Computed values

With transition-state theory on optB88-vdW//r2SCAN+rVV10 (no better than guessing on published processes), we obtain for the initial uptake of tricarbonyl(trimethylenemethane)ruthenium after the inhibitor 3-hexyne (100 Pa; a layer with a one-molecule gap in each cell wherever it stays) on a-MoO3 (4.1 OH/nm², model of Mo native oxide) vs. a-SiO2 (4.1 OH/nm²) (precursor supplied at 10 Pa) (remark: r2SCAN+rVV10 missed its lab check on sticking probabilities; first steps on ideal surfaces, not a film's selectivity; one patch of a glass that a learned potential made; the limits are for a further step that takes 1 s or no time; the reference surface relaxed to a lower form; the slab has a lower form; this approach missed its lab check on selectivity; uptake on oxidised Mo is rough) a lower limit of log10 of the uptake rate on oxidised Mo over that on SiO2 (250 °C) of -8.5, a lower limit of log10 of the uptake rate on oxidised Mo over that on SiO2 (350 °C) of -7.1, a upper limit of log10 of the uptake rate on oxidised Mo over that on SiO2 (250 °C) of -4.9 and a upper limit of log10 of the uptake rate on oxidised Mo over that on SiO2 (350 °C) of -2.0.